DFT (PBE) run on NbO2 (space group I41/amd), at 3 GPa finished: density of states within about 0.2 eV of the Fermi level = 0.252 states/eV per atom
DFT (PBEsol) run on orthorhombic MnTaH (space group Amm2, no. 38) finished: density of states within about 0.2 eV of the Fermi level = 0.485 states/eV per atom, mean Fermi velocity = 4.846 10⁵ m/s, spin polarisation near the Fermi level = 17.41 %, largest spin moment on one atom = 1.546 μB
rVV10 run on hexagonal ReMoS4 (space group P-6m2, no. 187) finished: density of states within about 0.2 eV of the Fermi level = 0.563 states/eV per atom
DFT-LDA run on NbMoS4 (space group P-6m2), -0.5% uniaxial strain along [11-20] finished: density of states within about 0.2 eV of the Fermi level = 0.431 states/eV per atom
DFT (PBEsol) run on tetragonal Ru2PbSrO6 (space group I-42m, no. 121), under biaxial strain of -0.5% in the (110) plane finished: density of states within about 0.2 eV of the Fermi level = 0.563 states/eV per atom, spin polarisation near the Fermi level = -22.73 %, largest spin moment on one atom = 0.788 μB, energy relative to the unstrained cell = 0.733 meV/atom, mean in-plane stress, positive in tension = -1.673 GPa
RPBE run on Sr2RuNbO6 (space group C2/m) finished: density of states within about 0.2 eV of the Fermi level = 0.328 states/eV per atom, spin polarisation near the Fermi level = -81.96 %, largest spin moment on one atom = 0.720 μB
DFT (PBEsol) run on hexagonal Al3Co2Mn3 (space group P-6m2, no. 187), lattice parameters set to Mn3Ir2Al3 values finished: density of states within about 0.2 eV of the Fermi level = 0.539 states/eV per atom, spin polarisation near the Fermi level = 22.99 %, largest spin moment on one atom = 3.288 μB
revPBE run on Ni3Cu3Sn2 (space group Pm), at 9 GPa finished: density of states within about 0.2 eV of the Fermi level = 0.480 states/eV per atom
WC run on orthorhombic Hf7Sr (space group Pmm2, no. 25), under biaxial strain of +2.25% in the (001) plane finished: density of states within about 0.2 eV of the Fermi level = 0.890 states/eV per atom
PBE+D3(BJ) run on ScNbPS2 (space group R3m), -1.5% biaxial strain in the (0001) plane, other dimensions held finished: density of states within about 0.2 eV of the Fermi level = 0.418 states/eV per atom, energy relative to the unstrained cell = 5.494 meV/atom, mean in-plane stress, positive in tension = -3.059 GPa
DFT (PBEsol) run on trigonal AlInAsSb (space group P3m1, no. 156) (remark: doubtful) finished: density of states within about 0.2 eV of the Fermi level = 0.036 states/eV per atom
revTPSS run on GaAl2NAs2 (space group Imm2) finished: density of states within about 0.2 eV of the Fermi level = 0.025 states/eV per atom